r2SCAN meta-GGA run on Ag3Cu2NiBi2 (R3m) finished: density = 10.70 g/cm³, mean distance to the nearest neighbour = 2.739 Å, lattice constant a = 4.633 Å, lattice constant c = 23.23 Å, mean distance from the Bi site to its first shell of neighbours = 3.013 Å
HSE06 hybrid DFT run on Na₂PbI₄ (#10) finished: density = 4.532 g/cm³, mean distance to the nearest neighbour = 3.193 Å